Computed values

hexagonal La₂O₃, Ni_La, charge -2, spin 1/2, about C1 symmetry, nucleus: La with 7 O at 2.37 to 2.75 Å, 4.63 Å from the atom with the most spin
functional: HSE
remark: hardly checked against measurements for such a metal; the isotropic part lacks core polarization
principal ¹³⁹La hyperfine value (smallest in size): 11.3 MHz
principal ¹³⁹La hyperfine value (middle in size): 11.4 MHz
principal ¹³⁹La hyperfine value (largest in size): 17.0 MHz